First-principles data

formula & space group & functional & result \\
\hline
YPdSn$_2$ & P4/nmm, no. 129 & r²SCAN & absorption of a small sphere in water (400 to 700 nm) 25 μm²/μm³; absorption of a small sphere in water (700 to 1350 nm) 2.9 μm²/μm³ \\
Ca$_2$AuGa & Amm2, no. 38 & r²SCAN & reflectance (450 nm) 43 %; reflectance (550 nm) 58 %; reflectance (633 nm) 62 %; reflectance (650 nm) 64 % \\
xenotime-type EuAsO$_4$ & - & r²SCAN & quadrupole coupling size (O) 7.90 MHz; highest NQR line (O) 2.37 MHz \\
Cs$_3$ScPu$_2$Se$_6$ & C2/m, no. 12 & r2SCAN+rVV10 shifted to the HSE06 gap & refractive index at 589 nm (nearly perpendicular to the ab plane) 2.20; refractive index at 589 nm (along b) 2.43; refractive index at 589 nm (at 6° from a) 2.43 \\
MgBe$_2$N$_2$ & P-3m1, no. 164 & r²SCAN & bulk over shear modulus 1.09; longitudinal sound speed 12.0 km/s; transverse sound speed 7.68 km/s; mean sound speed 8.44 km/s; Debye temperature 1279 K; minimum lattice thermal conductivity 3.9 W/(m K) \\
NaWO$_3$ & Pm-3m, no. 221 & r2SCAN+U & elastic constant (C11) 480 GPa; elastic constant (C12) 82.3 GPa; elastic constant (C44) 69.6 GPa \\
Nb$_5$Se$_8$ & P6$_3$/mmc, no. 194 & r²SCAN & states at the Fermi level 0.34 per eV per atom \\
Hf$_{12}$In$_3$Al & P4/mmm, no. 123 & r²SCAN & colour CIELAB (L*) 81; colour CIELAB (a*) 2; colour CIELAB (b*) 4; colour CIELAB (C*) 5 \\